optB88-vdW//rev-vdW-DF2 gives the reaction HBr* → Br* + H* on Mo(110) precovered with 6.2 Br per nm² (1.12 nm² cell) (remark: the same calculation in rev-vdW-DF2 missed its lab check on clean surfaces' barriers; any barrier to entering the layer is left out; the saddle is mainly another motion than the bond's breaking) an energy of the transition state relative to the gas-phase reactant of -0.43 eV.
RPBE//rev-vdW-DF2 gives the reaction Ru(dmbd)(CO)3* → Ru(CO)3* + dmbd* on Ru(0001) (dmbd: 2,3-dimethylbutadiene) (remark: the path may rise further; only an estimate, as no saddle converged) an energy of the transition state relative to the gas-phase reactant of 0.20 eV.